Computed values

- dissociation of MoP(PF3)* into MoP* and PF3* on Mo/N-terminated β-Mo2N(001): rev-vdW-DF2 (remark: an earlier saddle may be higher; further bonds break past the saddle) Mo–P distance in the transition state, breaking bond 3.31 Å, absolute value of the transition-state imaginary frequency, frozen slab 36 cm-1, net charge on the adsorbate at the saddle point (Bader partitioning) -1.06 e, zero-point energy contribution to the forward activation barrier -0.02 eV
- Ni2Al3 (P-3m1, no. 164), platinum incorporated on the aluminum sublattice, energetically preferred site among the inequivalent ones: optB86b-vdW on r2SCAN geometries (remark: not checked against measurements) heat of solution of platinum (references: bulk Pt and bulk Al) 0.50 eV
- CH3-terminated Si(111), one impact of a neutral 25 eV Ar atom, incident along the normal, on a line that passes 1.03 Å from H 2.3 Å above the top and 1.30 Å from H 2.3 Å above the top, slab at 0 K: r2SCAN molecular dynamics (remark: one trajectory, not a mean) kinetic energy of the remaining atoms at the end of the simulation (441 fs) 5.21 eV, potential energy change at the end of the simulation (441 fs) 12.43 eV, energy extracted by the damping forces emulating the rest of the solid over the whole 441 fs run 7.84 eV
- hydroxyl-covered MgO(111) with a starting bridging OH coverage of 13.1 nm⁻², after ligand exchange of 9.8 OH per nm² for Cl, removal of one surface atom as MgCl2(g), surface unit cell of 0.92 nm²: rev-vdW-DF2//r2SCAN+rVV10 (remark: not checked against measurements; a rebuilt layer, which a real surface needn't reach; an upper bound) E_rem, lowest value among the sites found, any ligands sourced from the surface 3.04 eV
- hydrogen-terminated diamond(100) (2×1), a single H on every dimer atom, etch step (*C)2(*CH)CH + I(g) → (*C)2(*CH)C• + HI(g) (I• taking H), surface unit cell of 1.01 nm²: r2SCAN+rVV10 (remark: not checked against measurements; the gas has taken charge in one state, which semilocal DFT tends to put too low; without the halogen atom's spin-orbit coupling) pre-reaction adsorption energy, negative for a bound state -0.58 eV
- the reaction SiH2Cl2* → SiHCl2* + H* on Si-terminated CoSi2(111) precovered with 2.7 Me-amd per nm², 1.49 nm² cell, Me-amd: N,N'-dimethylacetamidinate: r2SCAN+rVV10//rev-vdW-DF2 (remark: the same calculation in rev-vdW-DF2 missed its lab check on clean surfaces' barriers; the layer has a lower arrangement that the search missed; any barrier to entering the layer is left out) transition-state energy relative to the gas-phase reactant -0.41 eV
- interstitial O near the a-Al2O3/a-InGaZnO4 interface, 0.5 Å into the amorphous InGaZnO4 from interface 2, bonded to 1 O + 1 Zn at charge +2, bonded to 1 Al + 2 In + 1 Zn at charge -2, Fermi level at the VBM of amorphous InGaZnO4, against O2 molecules: HISS (remark: one site in one model; not converged with the cell's size; not checked against measurements) formation energy of the defect with charge q = +2 -2.50 eV
- amorphous In-Zn-O with In:Zn = 1:2, Zn atom (bonded to 3 O and 1 H; to 4 O without the defect; 1.94 Å from the defect) at an O vacancy holding two H (charge +2; as one H on metal and a hydroxyl; the missing O was bonded to 1 In and 3 Zn; nearest metals Zn at 1.9 Å, Zn at 2.0 Å, In at 2.2 Å, Zn at 2.2 Å and Zn at 2.8 Å): LAK on r2SCAN geometries (remark: such values missed their lab check; a learned potential made the glass) ⁶⁷Zn C_Q 37.0 MHz